## gas-phase reaction GaH2(OtBu) → GaH2 + OtBu
PBE0-D3(BJ) results
Ga-O bond length to the leaving ligand in the reactant: 1.776 Å
total Wiberg-Mayer bond order to the dissociating ligand: 0.91
inverse compliance constant of the breaking bond: 367 N/m
net Bader charge on the leaving group in the reactant: -0.64 e
non-ZPE-corrected dissociation energy to fragments in their unrelaxed geometries: 401 kJ/mol

## gas-phase reaction GaBr3(OH2) → GaBr3 + H2O
PBE0-D3(BJ) results
Ga-O bond length to the leaving ligand in the reactant: 2.095 Å
total Wiberg-Mayer bond order to the dissociating ligand: 0.32
inverse compliance constant of the breaking bond: 75 N/m
net Bader charge on the leaving group in the reactant: 0.07 e
non-ZPE-corrected dissociation energy to fragments in their unrelaxed geometries: 92 kJ/mol